Calculated properties

- Ag4Au4Ge (I4/mmm): r²SCAN resistivity times mean free path along worst axis 14.7 ×10⁻¹⁶ Ω m²
- HfCaF6 (No. 67): r²SCAN quadrupole coupling size (Hf) 1935 MHz, highest NQR line (Hf) 413 MHz
- ZrYTe3 (No. 12): r2SCAN+rVV10 states at Fermi level with spin-orbit coupling 0.50 per eV per atom
- Mg4Cu11O15 (No. 6): r²SCAN shear modulus 61.5 GPa, Young's modulus 155 GPa, Poisson ratio 0.26, density 5.74 g/cm³, hydrostatic bulk modulus 96.5 GPa, universal anisotropy index 1.2